Computed values

Calculations on the (010) face of La2CuSi2 [C2/m] (4.2 Å film) with PET-OMAD-S (machine-learned potential) yield a surface energy σ of 1.14 J m⁻².
With DFT (PBEsol), we obtain for V3W2Al [P4/mmm] a compression modulus of 211 GPa.
Calculations on a neutral Te-on-In antisite in InBi2Te4 [R-3m] (28-atom cell) with r2SCAN+D3(BJ) yield an avg. 1NN radial relaxation around the defect (+ outward, − inward) of 0.059 angstrom and a maximum host-atom displacement of 0.316 angstrom.
With HSEsol, we obtain for the (10-10) face of Cd3SSe2 [P6_3mc] (11.0 Å film) a calculated band-gap energy of 1.96 eV.